crystal; symmetry; case; method; γ_surf [J/m²]
cyclododecasulfur (sulfur); -; (103) surface plane; r2SCAN+rVV10; 0.1
Nb2Tc; I4/mmm, tetragonal; (103) surface plane; DFT-r2SCAN; 2.7